| compound | system | theory | remark | result |
|---|---|---|---|---|
| a-Al2O3 slab with 7.2 surface OH per nm² | reaction O-H* + Mo(NtBu)2(NMe2)2 → O-Mo(NtBu)2(NMe2)* + HNMe2 (Mo(NtBu)2(NMe2)2 = bis(tert-butylimido)bis(dimethylamido)molybdenum), 2.22 nm² surface unit cell | r²SCAN+rVV10 | one patch of a glass that a learned potential made; the path is probably at a poor site; the slab has a lower form | Mo–O bond length of the newly formed bond in the product 2.03 Å |
| amorphous HfO2 with an areal OH density of 6.7 groups/nm² | reaction O-H* + MoO2Cl2 → O-MoO2Cl* + HCl (first ligand exchange), surface cell area 1.19 nm² | r²SCAN+rVV10 | one patch of a glass that a learned potential made; other bonds change too | length of the newly formed Mo-O bond in the product 1.80 Å |